[ωB97X-D3(BJ)] intermediate of the gas-phase oxidative addition Ru(Me-amd)2(CO) + CH4 → RuH(Me-amd)2(CH3)(CO), singlet, with both the old and the new bonds; Me-amd: N,N'-dimethylacetamidinate: C-H distance (bond that the reaction breaks) = 1.13 Å, C-H Mayer bond order (bond that the reaction breaks) = 0.85, Ru-C distance (bond that the reaction forms) = 2.60 Å, Ru-C Mayer bond order (bond that the reaction forms) = 0.23, Ru-H distance (bond that the reaction forms) = 1.91 Å, Ru-H Mayer bond order (bond that the reaction forms) = 0.17
[optB86b-vdW on r²SCAN geometries] orthorhombic iridium monosilicide [No. 62], cobalt diffusing by the vacancy mechanism, replacing iridium, paired with an iridium vacancy, b the shortest and c the longest axis (remark: not checked against measurements; activation energies built on it missed their lab check): migration barrier (along [010]) = 2.57 eV, upper bound on the migration barrier (within the (100) plane) = 2.73 eV, upper bound on the migration barrier (in all three dimensions) = 2.96 eV, top of the highest hop in which the guest moves (above the lowest guest-vacancy pair) = 2.57 eV
[r²SCAN with HSE06 band edges] monoclinic Al7BN8 [No. 8], lead substitutional on aluminum, atomically ordered alloy, substitution at the 4b Wyckoff site, 4 neighbouring N atoms, average site–N distance 1.90 Å (remark: this method missed its lab check): highest stable charge = 1 e, lowest stable charge = -1 e
[PBEsol on r²SCAN+rVV10 geometries] FE Hf0.5Zr0.5O2(111) (Pca2_1) between (111)-oriented platinum plates with no voltage across them, 6 cation planes thick, ordered alloy, fcc Pt strained to fit the film, abrupt single-domain model, polarization counted from cubic fluorite, with La in place of all the outermost cations and 1/2 O removed for each outermost cation at its top interface, polarized away from the top interface (remark: the same calculation in HSE06 missed its lab check): electron barrier (interface that the polarization points away from) = 3.01 eV, electron barrier (interface that the polarization points toward) = 2.04 eV, hole barrier (interface that the polarization points away from) = 0.91 eV, hole barrier (interface that the polarization points toward) = 1.89 eV
[transition-state theory on r²SCAN+rVV10] clean AlAs(001) with a c(4×4)β surface reconstruction, reaction Si2H6(g) → SiH3* + SiH3* (dissociative adsorption) at the two atoms of one dimer (bare As and bare As), dimer at the middle position of its block, surface cell of 1.28 nm² (remark: this method missed its lab check on barriers): log10 of the rate of crossing the barrier in s⁻¹ (from the gas at 1 Torr, per free site, 400 °C) = -8.8, log10 of the rate of crossing the barrier in s⁻¹ (from the gas at 1 Torr, per free site, 550 °C) = -6.7, log10 of the rate of crossing the barrier in s⁻¹ (from the gas at 1 Torr, per free site, 700 °C) = -5.2, log10 of the rate constant of crossing the barrier in s⁻¹ (from the adsorbed state, 400 °C) = -1.1, log10 of the rate constant of crossing the barrier in s⁻¹ (from the adsorbed state, 550 °C) = 1.3, log10 of the rate constant of crossing the barrier in s⁻¹ (from the adsorbed state, 700 °C) = 3.0
[rev-vdW-DF2] subsurface interstitial F under the Si-terminated Mo3Si(110) surface, the most weakly bound atom of an adsorbed layer of 10.3 F atoms/nm² (7 per cell), with the others left on the surface, most stable site up to 2.15 Å deep: vibrational frequency of F in the fixed host (lowest of three modes) = 368 cm⁻¹, vibrational frequency of F in the fixed host (middle of three modes) = 415 cm⁻¹, vibrational frequency of F in the fixed host (highest of three modes) = 467 cm⁻¹
[r²SCAN+rVV10] Mo/o-Hf0.5Zr0.5O2/Mo stack in short circuit ((001)-oriented Pca2_1 film, (110)-oriented metal), 8 cation planes thick, ordered alloy, bcc Mo strained to fit the film, abrupt single-domain model, polarization counted from cubic fluorite, polarized from bottom to top, with one added H atom in the bottom electrode, one per 79 Å², neutral cell (remark: not checked against measurements): formation energy of the added H (relative to H2 at 0 K, uncorrected) = 0.06 eV, number of electrons that the defect gives the bottom electrode's own atoms (Bader) = -0.45, number of electrons that the defect gives the top electrode's own atoms (Bader) = 0.00, Bader charge of the added H = -0.47 e, depth of the added H past the electrode's first metal plane = 0.95 Å
[r²SCAN] interstitially incorporated W in amorphous HfAl2O5, net charge 0, mean of per-cell minimum-energy sites (remark: not checked against measurements; a learned potential made the glass; the glass settled further in some cells): solution energy (against bulk W) = 4.93 eV, solution energy (against a free W atom) = -2.99 eV
[transition-state theory on r²SCAN+rVV10] GeSe (amorphous), reaction Ge-Se + NH3 → Ge-NH2 + H-Se of one molecule with one Ge-Se bond, one scissile bond of 2.5 Å selected for a low-lying transition state, with 2 Se around the target Ge and 2 Ge around the leaving Se, whose other bond is at 93° to it (remark: not checked against measurements; a learned potential made the glass; the attacked bond doesn't fully break; no tunnelling or back reaction): log10 of the prefactor in s⁻¹ (including the zero-point term, 25 °C) = 15.8, log10 of the rate constant in s⁻¹ (once the molecule is beside the bond, 400 °C) = 0.8, log10 of the rate per bond in s⁻¹ (in equilibrium with the gas at 1 bar, 400 °C) = -3.6, log10 of the prefactor in s⁻¹ (including the zero-point term, 400 °C) = 14.3, log10 of the rate constant in s⁻¹ (once the molecule is beside the bond, 900 °C) = 6.1, log10 of the rate per bond in s⁻¹ (in equilibrium with the gas at 1 bar, 900 °C) = 0.5
[ωB97M-V/SMD//B3LYP-D4] first intermediate on the aqueous Si–N cleavage pathway for NH3-assisted water attack on the silicon nitride cluster Si(NH2)2F-N(SiH3)2, 3 further explicit waters, etchant at 1 mol/L, associative path; at this point: adduct: Si-N Wiberg bond order (bond to the leaving group) = 0.69, intrinsic atomic orbital charge on the central Si = 1.78 e, intrinsic atomic orbital charge on the leaving N = -1.33 e, Si-O Wiberg bond order (new bond) = 0.39
[HSE06 on r²SCAN geometries] non-crystalline Ga-Zn oxide of metal composition Ga:Zn = 1:5, Zn atom (bonded to 3 O and 1 H; to 4 O without the defect; 1.73 Å from the defect) at an O vacancy holding two H (charge +2; as one H on metal and a hydroxyl; the missing O was bonded to 1 Ga and 3 Zn; nearest metals Ga at 1.7 Å, Zn at 2.1 Å, Zn at 2.1 Å, Zn at 2.3 Å and Zn at 3.4 Å) (remark: such values missed their lab check; a learned potential made the glass): quadrupole coupling C_Q of ⁶⁷Zn = -18.7 MHz
[r²SCAN+rVV10] SiO2 (amorphous, OH coverage 4.1 nm⁻²), reaction O-H* + O-GeMe3* → (O)2GeMe2* + CH4 (later ligand exchange; following O-H* + GeMe4 → O-GeMe3* + CH4; the grafted Ge is bonded to one O of the surface), cell area 1.45 nm² (remark: one patch of a glass that a learned potential made): zero-point correction to the activation barrier = -0.05 eV, zero-point correction to the reaction energy (to the separated products) = -0.05 eV
[harmonic transition-state theory on optB88-vdW//rev-vdW-DF2] elementary step SiHCl3* → SiHCl2* + Cl* on Si-terminated MoSi2(112) (tetragonal phase) at an initial Cl* coverage of 8.1 nm⁻², supercell area of 1.24 nm² (remark: the same calculation in rev-vdW-DF2 missed its lab check on clean surfaces' barriers; the layer has a lower arrangement that the search missed; the surface itself rearranges; the layer rearranges into a higher form than its reference, and a lower one may exist; may include a further rebuilding of the surface): log10 of the reaction probability per collision from the gas (300 °C, if the layer doesn't block it) = -24.1
[LC-ωPBE-D3(BJ)/SMD//B3LYP-D4] NH4⁺-assisted cleavage by F⁻ of the Ge–Si bond in a GeH3-SiH3 cluster representing SiGe in water, 3 more waters included explicitly, 1 mol dm⁻³ etchant with its components already associated, proceeds directly with no adduct (remark: this method missed its lab check; no saddle was found, so a constrained structure stands in for it): Gibbs energy of the first transition state relative to the separated reactants (Ge-F forms and Ge-Si breaks, 25 °C) = 175.1 kJ/mol, Gibbs energy of the second transition state relative to the separated reactants (Ge-O forms, 25 °C) = 181.0 kJ/mol
[optB88-vdW//rev-vdW-DF2] the reaction AlH3(N(CH3)3)* → AlH2(N(CH3)3)* + H* on Ir(111) precovered with 1.9 hfac per nm², 1.61 nm² cell, hfac: hexafluoroacetylacetonate (remark: the same calculation in rev-vdW-DF2 missed its lab check on clean surfaces' barriers; it may split as it lands): activation barrier from the adsorbed reactant = 0.18 eV
[r²SCAN+rVV10] near-interface Ge dangling bond backed by three Ge, GeO2 on Ge(001), 1.5 Å into the Ge from interface 2, total charge 0, reaction: Ge-H + HF → Ge-F + H2 (remark: one path at one site in one model; the reactants have a lower arrangement; not checked against measurements): energy of the initial state relative to the neutral passivated site alone and HF in the gas = -0.30 eV